Computed values

a-InGaZnO (In:Ga:Zn = 1:1:2), In atom (with a share of the trapped electrons; neighbours O at 2.10, 2.14, 2.20 and 2.43 Å; nearest metal Zn at 2.76 Å; 3.35 Å from the defect) at an O vacancy holding one H (charge -1; as H on metal; the missing O was bonded to 1 In, 1 Ga and 2 Zn; nearest metals Zn at 1.9 Å, Zn at 1.9 Å, In at 2.5 Å, Ga at 2.9 Å and In at 3.4 Å); r²SCAN ΔSCF (remark: not checked against measurements; a learned potential made the glass; it may ionize in a larger cell; metals trap two of the electrons, and in HSE06 such forms are almost never as stable as charge +1; includes a lasting rearrangement of the glass; without the cell's charged background, about 0.2 eV higher per unit of positive charge); ΔBE(In 3d) relative to the In mean in the defect-free film: -0.57 eV
a single Co adatom on Ta(110); transition-state theory on PBEsol with r²SCAN+rVV10's prefactor (remark: the same calculation in r2SCAN+rVV10 missed its lab check on barriers; functionals disagree on its spin); jump rate per path along the easiest diffusion direction at 25 °C: 590 s⁻¹; jump rate per path along the easiest diffusion direction at 100 °C: 51000 s⁻¹; jump rate per path along the easiest diffusion direction at 250 °C: 8e+06 s⁻¹; jump rate per path along the easiest diffusion direction at 400 °C: 1.3e+08 s⁻¹
HexSH adsorbed on amorphous SiO2 with 4.1 Si-CH3 per nm², molecularly adsorbed at 0.69 per nm²; r²SCAN+rVV10 (remark: one small patch, and a learned potential made the glass); E_def,surf: 0.03 eV; deformation energy of the adsorbate: 0.03 eV; adsorbate-surface interaction energy relative to the deformed fragments: -0.68 eV; non-local van der Waals contribution to the adsorption energy: -0.53 eV
dissociation of CH3CH2C* into CH3CHC* and H* on N-terminated ε-TaN(10-11); rev-vdW-DF2 (remark: this method missed its lab check; the barrier may be too low, as DFT didn't follow the whole path); ETS − EIS, with the adsorbed reactant as initial state: 0.54 eV
anatase (TiO2), Br_O; DD-RSH-CAM (remark: a further charge may be stable; this method missed its lab check); most positive stable charge: 7 e; lowest stable charge state: 0.00 e
bond scission of adsorbed Ta(CH3)I4 that gives TaI4* and CH3* on the Al-terminated (110) surface of Al3Ta; rev-vdW-DF2; transition-state Ta–C bond length for the bond being broken: 3.29 angstrom; magnitude of the imaginary vibrational wavenumber at the saddle point, slab kept rigid: 43 cm-1; net Bader charge on the adsorbate in the activated complex: -2.07 e; ZPVE correction to the forward barrier height: -0.02 eV
EtI adsorbed on amorphous Si3N4 with 4.3 NH2 and 4.3 NH per nm², molecularly adsorbed at 0.86 per nm²; HSE06-D3//r²SCAN+rVV10 (remark: not checked against measurements; one small patch, and a learned potential made the glass; the surface is metastable, as it has a lower form); binding energy to the surface (negative if bound): -0.68 eV
(2×2)-O/Ru(0001) (0.25 ML, hcp hollow), surface Ru atom (bonded to 2 H, O and 9 Ru; 1.1 Å below the adsorbate-free surface's top heavy atom) beside reacted SiH4 (split into SiH2 (on Ru) and 2 × H (on Ru)), adsorbed at a surface density of 0.99 × 10¹⁴ per cm²; r²SCAN ΔSCF on r²SCAN+rVV10 geometries (remark: its lab check passed, but had no case like this; other products may be lower); binding energy of the Ru 3d5/2 photoemission line (zero at the Fermi level, calibrated using one measured line): 279.98 eV; ΔBE(Ru 3d5/2) vs. the substrate peak: -0.02 eV; Ru 3d5/2 initial-state shift vs. the substrate line: 0.11 eV; ΔBE_final(Ru 3d5/2) vs. substrate peak: -0.13 eV
bare Ir(111), surface Ir atom (bonded to 9 Ir, and to F of the adsorbate; level with the adsorbate-free surface's top heavy atom; one of 3 alike) beside reacted ClF3 (split into Cl (on Ir) and 3 × F (on Ir)), coverage 0.98 per nm²; r²SCAN ΔSCF on r²SCAN+rVV10 geometries (remark: its lab check passed, but had no case like this; other products may be lower); binding energy of the Ir 4f7/2 photoemission line (zero at the Fermi level, calibrated using one measured line): 60.93 eV; ΔBE(Ir 4f7/2) vs. the substrate peak: 0.13 eV; Ir 4f7/2 initial-state shift vs. the substrate line: 0.11 eV; ΔBE_final(Ir 4f7/2) vs. substrate peak: 0.02 eV
CpH adsorbed on Si-terminated hexagonal MoSi2(10-11); rev-vdW-DF2 (remark: this method missed its lab check); ΔE_ads (negative for stable adsorption): -1.32 eV; formation energy with CH4(g) and H2(g) as reference states: 4.68 eV
amorphous Al2O3, reaction Al-O + CH3OH → Al-OCH3 + H-O of one molecule with one Al-O bond, at one 1.72 Å bond picked for a low product, with the attacked Al bonded to 4 O, and the leaving O to 3 Al at angles of 127° and 148° to the bond; rev-vdW-DF2 on r²SCAN+rVV10 geometries (remark: the same calculation in r2SCAN+rVV10 missed its lab check on reaction energies; a learned potential made the glass; other bonds change too; the search is unsure in glasses with a metal; the molecule falls apart with no barrier; the attacked bond doesn't fully break); energy of the product minus that of the free molecule plus the empty glass: 0.42 eV
monoclinic HfO2 (No. 14), Te_O, O site type: 4 × Hf at mean 2.20 Å, spin polarization 0 μB at q = +4 and 1 μB at q = +3; HISS (remark: it has rearranged away from the named sites; one charge is never the lowest (negative U); an unsure charge correction; such barriers missed their lab check, and real ones can be far lower); Marcus electron-capture barrier, q = +4: 0.31 eV